Computed values

•Si≡(Ge,O,Si) dangling bond near the interface of the HfO2/SiO2/Si0.5Ge0.5(001) stack with the Si0.5Ge0.5 strained to Si (0.4 Å into the Si0.5Ge0.5 from interface 4, the lower (001) face of Si0.5Ge0.5 against SiO2, total charge 0, reaction: among the atoms of Si• + HF, a step that breaks Hf-F and forms Si-F) was studied in r2SCAN + transition-state theory with a kT/h prefactor (remark: one path at one site in one model; a more direct path may be much lower; the products have a lower arrangement; not checked against measurements), where its log10(reverse rate / 1 s⁻¹) at 125 °C equals 2.8 and its log10(reverse rate / 1 s⁻¹) at 400 °C equals 7.2.